Crystal, Symmetry, Case, Functional, Remark, Result
Bi2FeO6Ru, C2/m, under 1.5 GPa, r2SCAN+rVV10, -, electronic density of states near the Fermi level (within about 0.2 eV) 0.305 states/eV per atom; spin polarization near the Fermi level -85.41 %; maximum atom-resolved spin moment 4.001 Bohr magnetons
C3NbTa2, Immm, under +5.4% shear between [100] and [010], r²SCAN, -, electronic density of states near the Fermi level (within about 0.2 eV) 0.305 states/eV per atom
iron telluride, -, two-dimensional crystal, GGA-PBEsol, doubtful, electronic density of states near the Fermi level (within about 0.2 eV) 0.477 states/eV per atom; spin polarization near the Fermi level -22.66 %
Fe3Ge2, P-6m2, -, LDA, -, electronic density of states near the Fermi level (within about 0.2 eV) 0.971 states/eV per atom; spin polarization near the Fermi level -33.97 %; maximum atom-resolved spin moment 1.768 Bohr magnetons; Hill-averaged shear modulus G_H 81.58 GPa; Hill Young's modulus E_H 212.0 GPa; stiffness matrix element C11 291.6 GPa
Ag6InSn, Pmm2, "(100) biaxial strain, ε = +1.5%", LDA, -, electronic density of states near the Fermi level (within about 0.2 eV) 0.311 states/eV per atom; strain energy per atom 3.841 meV atom⁻¹; average in-plane stress (σ_xx + σ_yy)/2 (tensile > 0) 2.171 GPa
Co2PI, P-6m2, on the lattice of Mn2PI, r²SCAN, -, electronic density of states near the Fermi level (within about 0.2 eV) 0.424 states/eV per atom; Fermi-surface average of v_F 3.438 10⁵ m/s; spin polarization near the Fermi level 84.22 %; maximum atom-resolved spin moment 1.855 Bohr magnetons
Ag2CuMo2, I4mm, -, GGA-PBE, -, electronic density of states near the Fermi level (within about 0.2 eV) 0.773 states/eV per atom; Hill-averaged shear modulus G_H 54.24 GPa; Hill Young's modulus E_H 146.6 GPa; stiffness matrix element C11 310.2 GPa; stiffness matrix element C12 84.54 GPa; stiffness matrix element C13 125.6 GPa
GaLiSSe, P3m1, -, LDA, -, electronic density of states near the Fermi level (within about 0.2 eV) 0.203 states/eV per atom
C2GeSi2, R3m, "biaxially strained by +1.6% in the (0001) plane, cell otherwise fixed", GGA-PBEsol, -, electronic density of states near the Fermi level (within about 0.2 eV) 0.124 states/eV per atom; strain energy per atom 6.651 meV atom⁻¹; average in-plane stress (σ_xx + σ_yy)/2 (tensile > 0) 5.277 GPa
C2HfTa, P4/mmm, -, PW91, -, electronic density of states near the Fermi level (within about 0.2 eV) 0.274 states/eV per atom; Fermi-surface average of v_F 7.810 10⁵ m/s
TaN, P-6m2, on the lattice of WN, LDA, -, electronic density of states near the Fermi level (within about 0.2 eV) 0.035 states/eV per atom
WGeSi, Cmcm, -1.6% uniaxial strain along [100], SCAN, -, electronic density of states near the Fermi level (within about 0.2 eV) 0.094 states/eV per atom; strain energy per atom 5.119 meV atom⁻¹; uniaxial stress σ (positive in tension) -7.288 GPa
Zr3CN, R3c, +2% biaxial strain in the (10-10) plane, LDA, -, electronic density of states near the Fermi level (within about 0.2 eV) 0.747 states/eV per atom; strain energy per atom 12.13 meV atom⁻¹; average in-plane stress (σ_xx + σ_yy)/2 (tensile > 0) 6.731 GPa
VCo2Sn, Fm-3m, -, LDA, -, electronic density of states near the Fermi level (within about 0.2 eV) 1.362 states/eV per atom; Fermi-surface average of v_F 1.442 10⁵ m/s; spin polarization near the Fermi level 20.76 %; maximum atom-resolved spin moment 0.891 Bohr magnetons
Cu2PdSn, F-43m, at the lattice parameters of Cu2NiSn, RPBE, -, electronic density of states near the Fermi level (within about 0.2 eV) 0.282 states/eV per atom; Fermi-surface average of v_F 11.38 10⁵ m/s
alpha-tin monoxide, -, -, r2SCAN+rVV10, -, electronic density of states near the Fermi level (within about 0.2 eV) 0.026 states/eV per atom
AgCoFePb, F-43m, -, GGA-PBE, doubtful, electronic density of states near the Fermi level (within about 0.2 eV) 0.632 states/eV per atom; spin polarization near the Fermi level -46.68 %
N3NbTaV, P-6, "(11-20) biaxial strain, ε = +3%", GGA-PBEsol, -, electronic density of states near the Fermi level (within about 0.2 eV) 0.216 states/eV per atom; strain energy per atom 32.13 meV atom⁻¹; average in-plane stress (σ_xx + σ_yy)/2 (tensile > 0) 15.75 GPa
fcc iridium, Fm-3m, under 10 GPa, MS2, -, electronic density of states near the Fermi level (within about 0.2 eV) 0.829 states/eV per atom; Fermi-surface average of v_F 8.450 10⁵ m/s
HfN2Ru, P-6m2, -, r²SCAN, -, electronic density of states near the Fermi level (within about 0.2 eV) 0.632 states/eV per atom; Fermi-surface average of v_F 2.919 10⁵ m/s
BaAu4Bi2, R-3m, -, RPBE+D3, -, electronic density of states near the Fermi level (within about 0.2 eV) 0.326 states/eV per atom
Ag2Si2Sr, I4/mmm, "(001) biaxial strain, ε = +1%", PBE+D3, -, electronic density of states near the Fermi level (within about 0.2 eV) 0.293 states/eV per atom; strain energy per atom 1.354 meV atom⁻¹; average in-plane stress (σ_xx + σ_yy)/2 (tensile > 0) 1.084 GPa
B2 HgLa, -, "(001) biaxial strain, ε = +3%", GGA-PBEsol, -, electronic density of states near the Fermi level (within about 0.2 eV) 1.312 states/eV per atom; Fermi-surface average of v_F 3.623 10⁵ m/s; average in-plane stress (σ_xx + σ_yy)/2 (tensile > 0) 0.915 GPa
BiSe, Fm-3m, -, GGA-PBE, -, electronic density of states near the Fermi level (within about 0.2 eV) 0.750 states/eV per atom; Fermi-surface average of v_F 9.448 10⁵ m/s
hafnium diboride, P6/mmm, at the lattice parameters of NbB2, WC, -, electronic density of states near the Fermi level (within about 0.2 eV) 0.098 states/eV per atom
ThCr2Si2-type Ba122, -, "(001) biaxial strain, ε = -1.5%", revPBE, doubtful, electronic density of states near the Fermi level (within about 0.2 eV) 0.722 states/eV per atom
δ-tungsten mononitride, -, "(0001) biaxial strain, ε = +2%", WC, -, electronic density of states near the Fermi level (within about 0.2 eV) 0.508 states/eV per atom; Fermi-surface average of v_F 6.989 10⁵ m/s; average in-plane stress (σ_xx + σ_yy)/2 (tensile > 0) 12.02 GPa
CoNi2Si6, P-3m1, -, LDA, -, electronic density of states near the Fermi level (within about 0.2 eV) 0.166 states/eV per atom
InNaO, P4/mmm, -, GGA-PBE, -, electronic density of states near the Fermi level (within about 0.2 eV) 0.218 states/eV per atom
ordered CdS0.5Se0.5, P4/mmm, -, LDA, doubtful, electronic density of states near the Fermi level (within about 0.2 eV) 0.139 states/eV per atom
Sc2V, P-6m2, -, r²SCAN, -, electronic density of states near the Fermi level (within about 0.2 eV) 0.774 states/eV per atom; Fermi-surface average of v_F 3.349 10⁵ m/s; spin polarization near the Fermi level -47.73 %; maximum atom-resolved spin moment 1.755 Bohr magnetons
Cd4PbSn3, I-42m, -, RPBE, -, electronic density of states near the Fermi level (within about 0.2 eV) 0.602 states/eV per atom